Computed values

Crystal  System  Method  Remark  Binding energy E_b of the hafnium 4f7/2 level with respect to the vacuum level of the surface without adsorbates (calibrated to one measured line) [eV]
hydroxylated monoclinic HfO₂(1̄11) surface (2.3 terminal OH/nm², 2.3 bridging OH/nm²)  surface Hf atom (bonded to 6 O, and to O of the adsorbate; 1.5 Å below the adsorbate-free surface's top heavy atom; one of 2 alike) beside intact adsorbed acetylacetone (enol), adsorbed at a surface density of 0.76 × 10¹⁴ per cm²  PBEsol ΔSCF on r2SCAN+rVV10 geometries  its lab check passed, but had no case like this; its calibration, in a metal, may not carry over; at best metastable, as a reacted form is lower; a bond of the surface opens; less sure for a transition metal in a compound  21.00